crystal  symmetry  theory  result
Ta2NbIr3  Imma  r2SCAN  resistivity–mean free path product along the worst axis 24.0 ×10⁻¹⁶ Ω m²
Rb2TeCl2F4  I4/mmm  r²SCAN+rVV10 shifted to the HSE06 gap  long-wavelength refractive index 1.67; ε_inf 2.79; refractive index at 589 nm 1.73; birefringence in the long-wavelength limit 0.310; birefringence at 589 nm 0.404; Abbe number 14
Na4Er3BiS8  R-3m  r2SCAN  splitting of the top two valence bands 0.47 eV
GdCrF6  R-3  r²SCAN+U  number of electrons in occupied 2p states per F atom 5.6; centre of gravity of the occupied F 2p states with respect to the top of the valence band -3.52 eV
RbAg3GeS4  P21/m  r²SCAN+rVV10 shifted to the HSE06 gap  calculated optical absorption onset relative to Eg 0.33 eV; E_onset (direct absorption, α = 10/μm) 3.48 eV; α_dir(589 nm) 0.00 per μm; limiting efficiency of a 0.5-micrometre-thick solar cell based on the direct absorption spectrum 11.1 %
Sr4Pd2Ag  Cm  r2SCAN  resistivity–mean free path product along the worst axis 53.1 ×10⁻¹⁶ Ω m²
ZrNi6Ga  P4/mmm  r2SCAN  number of electrons in occupied 4d states per Zr atom 3.3; normalized first moment of the occupied Zr 4d projected density of states about EF -3.08 eV; number of electrons in occupied 3d states per Ni atom 8.9; normalized first moment of the occupied Ni 3d projected density of states about EF -1.91 eV; number of electrons in occupied 4s states per Ga atom 1.3; normalized first moment of the occupied Ga 4s projected density of states about EF -7.53 eV
NbTe2  P63/mmc  r²SCAN+rVV10  bulk elastic modulus 30 GPa
BiScS3  R3c  r²SCAN shifted to the HSE06 gap + spin-orbit coupling  ordinary index no at 589 nm (E ⊥ c) 3.77; n (E ∥ c, λ = 589 nm) 3.54
C36H16N4O2  P-1  HSE06  calculated Eg (direct) 1.16 eV; calculated band gap in the presence of spin-orbit coupling 1.16 eV
C12H10CrO3S  P21  r²SCAN+rVV10 shifted to the HSE06 gap  long-wavelength refractive index 1.88; ε_inf 3.54; refractive index at 589 nm 1.95; birefringence in the long-wavelength limit 0.045; birefringence at 589 nm 0.082; Abbe number 19
WPt2Au  P4/mmm  r2SCAN  CIELAB lightness L* 81; CIELAB a* (+ red, − green) 5; CIELAB b* -1; chroma (C*ab) 6
CsBeI3  C2/m  r²SCAN+rVV10  DOS effective mass md* of the conduction band 2.0 m₀; NC (300 K) 7.3e+19 cm⁻³; E_CB2 − E_CB1 0.01 eV; mh* 1.7 m₀; valence-band density-of-states effective mass 3.3 m₀; NV (300 K) 1.5e+20 cm⁻³
TlTiO(PO4)  Pnna  r2SCAN  mean Bader effective charge QB of Tl 0.85 e; mean Bader effective charge QB of Ti 2.40 e; mean Bader effective charge QB of P 3.88 e; mean Bader effective charge QB of O -1.43 e
Ca2Ag2F7  C2/m  r2SCAN  calculated insulating-spin bandgap 3.37 eV
MgRh2Sn2  P4/mbm  r2SCAN  minimum rhodium–tin bond distance d_min 2.69 Å; minimum magnesium–rhodium bond distance d_min 2.77 Å